Calculated properties

h-boron nitride, As_N defect; HSE06 hybrid DFT; d_min(As–B), q = +1 1.91 angstrom; As off-site displacement, q = +1 1.10 angstrom; d_min(As–B), q = 0 1.90 angstrom; As off-site displacement, q = 0 1.05 angstrom; d_min(As–B), q = -1 1.92 angstrom; As off-site displacement, q = -1 1.19 angstrom